[r2SCAN+rVV10] Al3PAs2 [Imm2], neutral aluminum monovacancy (next to 2 As and 2 P), vs. pure elements, 30 atoms/cell (remark: doubtful: it includes the strain energy of another functional's geometry): E_form = 5.3 eV
[MACE-MPA-0 (machine-learned potential)] zinc-blende Si0.5Ge0.5, neutral silicon monovacancy, 54-atom supercell, Si-rich conditions: E_form = 2.0 eV
[DFT (PBEsol)] Cd3S2Se [P3m1], neutral sulfur self-interstitial, vs. pure elements, 36 atoms/cell: E_form = 1.4 eV
[optB88-vdW] ZrN [P6_3/mmc], neutral zirconium monovacancy, 36-atom supercell, Zr-rich conditions (remark: doubtful: it includes the strain energy of another functional's geometry): E_form = 4.2 eV
[DFT-LDA] LiMg2Ga [Fm-3m], neutral lithium monovacancy, vs. pure elements, 32 atoms/cell: E_form = 0.1 eV
[r2SCAN+D3(BJ)-ATM] Sr2HfSnO6 [C2/m], neutral strontium monovacancy, vs. pure elements, 30 atoms/cell (remark: doubtful: it includes the strain energy of another functional's geometry): E_form = 10.1 eV
[r2SCAN+rVV10] ordered Sc0.5Al0.5N [Cmmm], neutral nitrogen monovacancy (next to 2 Al and 4 Sc), 32-atom supercell under +1.6% (110) biaxial strain ({100} of the parent cubic lattice), pure-element chemical potentials (remark: doubtful: it includes the strain energy of another functional's geometry): E_form = 4.4 eV
[PET-OMat-S (machine-learned potential)] ordered Sn0.5Ge0.5S0.5Te0.5 [R3m], neutral tellurium monovacancy, vs. pure elements, 28 atoms/cell (remark: doubtful: it includes the strain energy of another functional's geometry): E_form = 1.7 eV
[DFT (PBEsol)] TaWAl6 [P4/mmm], neutral tungsten-on-tantalum antisite defect, vs. pure elements, 32 atoms/cell (remark: doubtful: the cells may differ in a second way, such as a distortion that only some of them made, so their differences needn't come from the stated change): E_form = 0.8 eV
[PET-MAD-S 1.6 (machine-learned potential)] WSn3S8 [R-3m], neutral sulfur monovacancy (next to 3 Sn), vs. pure elements, 24 atoms/cell: E_form = 0.5 eV
[WC] ordered Hf0.5Zr0.5O2 [Pban], neutral zirconium monovacancy, vs. pure elements, 24 atoms/cell (remark: doubtful: it includes the strain energy of another functional's geometry): E_form = 16.6 eV
[MACE-MPA-0 (machine-learned potential)] spinel Zn2SnO4 [Fd-3m], neutral Sn vacancy, 28-atom cell, from the pure elements: E_form = 8.3 eV